First-principles data

At the r2SCAN+rVV10 level, the band of the bend of OH bonded to Si (mixed with the motion of the slab's own bonds; Si-O stretch of OH bonded to Si; one mode per cell) at the reacting site after the step O-H* + SiH2I2 → O-SiH2I* + HI on a-SiO2 terminated by OH at an areal density of 4.1 nm⁻² (A_cell = 1.5 nm²) (remark: one small patch, and a learned potential made the glass; the product may have lower forms) shows a weight of the assigned motion in the band of 50 %. According to r2SCAN+rVV10, the band of the antisymmetric deformation of CH3 bonded to C (2 modes per cell) at the reacting site after the step Si-H* + Si(nPr)(OMe)3 → Si-Si(nPr)(OMe)2* + MeOH on H-saturated Si(100)-2×1 (two H per dimer, one on each Si) (A_cell = 1.2 nm²) (remark: the product may have lower forms) has a weight of the assigned motion in the band of 80 %. According to r2SCAN+rVV10, the band of the symmetric Si-N stretch of NH bonded to two Si (mixed with the rock of CH3 bonded to Si; symmetric Si-C stretch of CH3 bonded to Si; one mode per cell) at the reacting site after the step N-H* + SiMe2(NMe2)2 → N-SiMe2(NMe2)* + HNMe2 on β-Si3N4(0001) with 6.0 NH2 and 6.0 NH per nm² (1.5 nm² cell) (remark: the product may have lower forms; less sure, as it couples to atoms that were held) has a weight of the assigned motion in the band of 23 %.